## Cs2Sc2NpTe6 (space group C2/m)
r2SCAN+rVV10 shifted to the HSE06 gap results
refractive index at 589 nm (perpendicular to the ab plane): 2.68
refractive index at 589 nm (at 30° from b): 2.97
refractive index at 589 nm (at 30° from a): 3.26

## Au3Dy3Sb4 (space group #220)
r2SCAN meta-GGA results
mean electron mass: 0.29 m_e

## InLiSiF6 (space group #149)
r2SCAN meta-GGA results
electron density of states mass: 2.1 m_e
effective density of conduction states at 300 K: 7.6e+19 per cm³
distance to the next conduction band: 1.35 eV
hole mass: 1.6 m_e
hole density of states mass: 2.4 m_e
effective density of valence states at 300 K: 9.5e+19 per cm³

## Rb6US6 (space group R-3)
r2SCAN+rVV10 results
energy of formation: -1.5 eV/atom

## Pa2Ni3O8 (space group #12)
r2SCAN+U results
volume: 12 Å³/atom

## FeMnTi2 (space group #225)
r2SCAN meta-GGA results
mean Bader charge (Ti): 1.11 e
mean Bader charge (Mn): -0.98 e
mean Bader charge (Fe): -1.24 e

## Mg2GaAl (space group P4/mmm)
r2SCAN meta-GGA results
resistivity times mean free path along worst axis: 8.85 ×10⁻¹⁶ Ω m²

## Rh5LaSbP2 (space group #123)
r2SCAN meta-GGA results
elastic constant (C11): 225 GPa
elastic constant (C12): 140 GPa
elastic constant (C13): 113 GPa
elastic constant (C33): 245 GPa
elastic constant (C44): 3.6 GPa
elastic constant (C66): 102 GPa

## Sc6PdIn2 (space group P-62m)
r2SCAN meta-GGA results
site moments (Pd): 0.07 μB
site moments (In): -0.06 μB

## ReBr4 (space group #12)
r2SCAN+rVV10 results
volume: 27 Å³/atom

## Al5Cu (space group #123)
r2SCAN meta-GGA results
resistivity times mean free path along worst axis: 7.78 ×10⁻¹⁶ Ω m²

## Ca2In5Bi5 (space group C2/m)
r2SCAN+rVV10 results
mean Bader basin volume (Ca): 15.9 Å³
mean Bader basin volume (In): 29.4 Å³
mean Bader basin volume (Bi): 36.7 Å³